Simulation summary

Pd7InGe2 in I4/mmm, (100) surface, t_film = 8.0 Å by HSE06 (remark: doubtful: it includes the strain energy of another functional's geometry) => surface energy 1.23 J/m²